Computed values

At the DFT-PBEsol level, Ta on Ru's site in B2 RuAl [Pm-3m] (remark: not checked against measurements) shows a relaxation volume of 6.9 Å³, a slope of the formation energy with tensile biaxial strain in the (001) plane of -99 meV/% and a slope of the formation energy with tensile strain under uniaxial stress along [100] of -34 meV/%.

At the RPBE level, Sc(Ni) in fluorite-type NiSi2 (remark: not checked against measurements) shows a relaxation volume of 21.9 Å³, a slope of the formation energy with tensile biaxial strain in the (001) plane of -109 meV/% and a slope of the formation energy with tensile strain under uniaxial stress along [100] of -32 meV/%.

According to RPBE, Cu(Ta) in θ-TaN (remark: not checked against measurements) has a relaxation volume of -1.2 Å³, a slope of the formation energy with tensile biaxial strain in the (001) plane of -59 meV/% and a slope of the formation energy with tensile strain under uniaxial stress along [100] of -21 meV/%.

At the r2SCAN (VASP) level, substitutional Hf on the Si site at the (111) intrinsic stacking fault in SiC [F-43m] (in the q = 0 charge state) shows a relaxation volume (far from the fault) of 10.2 Å³.

At the DFT-HSE06 level, the Sn(Si)–C(i) pair in diamond cubic Si (lowest-energy structure taken separately for each charge) shows a relaxation volume (charge 0) of 19.2 Å³, a slope of the formation energy with tensile biaxial strain in the (001) plane (charge 0, minimum over orientations) of -236 meV/%, a slope of the formation energy with tensile biaxial strain in the (001) plane (charge 0, maximum over orientations) of 29 meV/%, a slope of the formation energy with tensile strain under uniaxial stress along [110] (charge 0, minimum over orientations) of -146 meV/% and a slope of the formation energy with tensile strain under uniaxial stress along [110] (charge 0, maximum over orientations) of 65 meV/%.

At the RPBE level, Ta(Ir) in face-centered cubic Ir (remark: the same calculation in PBEsol missed its lab check) shows a relaxation volume of 3.0 Å³, a slope of the formation energy with tensile biaxial strain in the (111) plane of -92 meV/% and a slope of the formation energy with tensile strain under uniaxial stress along [100] of -27 meV/%.

At the DFT-r2SCAN level, Ru(Zn) in wurtzite ZnO (lowest-energy structure taken separately for each charge) (remark: not checked against measurements) shows a relaxation volume (charge +1, Fermi level at the valence band top) of 8.3 Å³, a relaxation volume (charge +1, Fermi level at the conduction band bottom) of 10.0 Å³, a slope of the formation energy with tensile biaxial strain in the (001) plane (charge +1, Fermi level at the valence band top) of -89 meV/% and a slope of the formation energy with tensile strain under uniaxial stress along [100] (charge +1, Fermi level at the valence band top) of -23 meV/%.

According to DFT-HSE06, Ir(C) in cubic diamond (C) (lowest-energy structure taken separately for each charge) has a relaxation volume (charge 0) of 13.7 Å³, a slope of the formation energy with tensile biaxial strain in the (001) plane (charge 0) of -706 meV/%, a slope of the formation energy with tensile strain under uniaxial stress along [110] (charge 0, minimum over orientations) of -386 meV/% and a slope of the formation energy with tensile strain under uniaxial stress along [110] (charge 0, maximum over orientations) of -313 meV/%.

At the DFT-r2SCAN level, Fe(In) in bixbyite In2O3 [Ia-3] (lowest-energy structure taken separately for each charge) (remark: not checked against measurements) shows a relaxation volume (charge +2, Fermi level at the valence band top) of -9.2 Å³ and a relaxation volume (charge +2, Fermi level at the conduction band bottom) of 1.6 Å³.

According to DFT-r2SCAN, the Mg(Hf)–N(O) pair in ferroelectric orthorhombic HfO2 (lowest-energy structure taken separately for each charge) (remark: not checked against measurements) has a relaxation volume (charge +3, Fermi level at the valence band top) of 6.9 Å³, a relaxation volume (charge +3, Fermi level at the conduction band bottom) of 12.2 Å³, a slope of the formation energy with tensile biaxial strain in the (001) plane (charge +3, Fermi level at the valence band top) of -99 meV/% and a slope of the formation energy with tensile strain under uniaxial stress along [100] (charge +3, Fermi level at the valence band top) of -54 meV/%.

At the DFT-r2SCAN level, Si(Zr) in ZrSi [Cmcm] shows a relaxation volume (96-site supercell) of 1.0 Å³ and a Bader charge of the antisite Si atom of -0.29 e.

According to DFT-PBEsol, C on O's site next to a vacancy of O in MgO [Fm-3m] (in the lowest form on its migration path) (remark: not checked against measurements) has a relaxation volume (charge 0) of 9.7 Å³.

At the DFT-HSE06 level, Cr on Hf's site in HfZrO4 [Pc] (an ordered alloy, in its lowest form at each charge) (remark: not checked against measurements) shows a relaxation volume (charge -1, Fermi level at the valence band top) of -0.9 Å³ and a relaxation volume (charge -1, Fermi level at the conduction band bottom) of -2.7 Å³.

At the DFT-PBEsol level, Pd(Al) in fcc Al (remark: this method missed its lab check) shows a relaxation volume of -5.8 Å³, a slope of the formation energy with tensile biaxial strain in the (111) plane of 33 meV/% and a slope of the formation energy with tensile strain under uniaxial stress along [100] of 9 meV/%.

At the HSEsol level, Y on Zr's site in ZrSiO4 [I41/amd] (in its lowest form at each charge) (remark: not checked against measurements) shows a relaxation volume (charge -1, Fermi level at the valence band top) of 8.2 Å³, a relaxation volume (charge -1, Fermi level at the conduction band bottom) of 4.2 Å³, a slope of the formation energy with tensile biaxial strain in the (001) plane (charge -1, Fermi level at the valence band top) of -159 meV/% and a slope of the formation energy with tensile strain under uniaxial stress along [100] (charge -1, Fermi level at the valence band top) of -75 meV/%.

At the DD-r2SCAN level, C on N's site next to interstitial H in BN [F-43m] (in its lowest form at each charge) (remark: the pair may not be bound; not checked against measurements) shows a relaxation volume (charge -2, Fermi level at the valence band top) of 7.3 Å³, a relaxation volume (charge -2, Fermi level at the conduction band bottom) of 6.1 Å³, a slope of the formation energy with tensile biaxial strain in the (001) plane (charge -2, Fermi level at the valence band top, minimum over orientations) of -300 meV/%, a slope of the formation energy with tensile biaxial strain in the (001) plane (charge -2, Fermi level at the valence band top, maximum over orientations) of -278 meV/%, a slope of the formation energy with tensile strain under uniaxial stress along [110] (charge -2, Fermi level at the valence band top, minimum over orientations) of -173 meV/% and a slope of the formation energy with tensile strain under uniaxial stress along [110] (charge -2, Fermi level at the valence band top, maximum over orientations) of -129 meV/%.